{"formula": "CoGa3", "sg": "P42/mnm", "xc": "r2SCAN with spin–orbit coupling", "remark": "The undoped crystal's own electrons and holes change the coefficient by 10 μV/K or more up to 10²¹ per cm³ at 300 K, up to 10²¹ at 600 K and up to 10²¹ at 900 K, and the second set's often at heavier doping and lower temperature too. Those values, of which some even have their sign reversed, hang on the overlap, and on giving electrons and holes the same relaxation time", "relaxation-time-normalized electrical conductivity of the undoped crystal at 300 K [×10¹⁸ per Ω m s]": 130, "relaxation-time-normalized electrical conductivity of the undoped crystal at 600 K [×10¹⁸ per Ω m s]": 130, "relaxation-time-normalized electrical conductivity of the undoped crystal at 900 K [×10¹⁸ per Ω m s]": 130}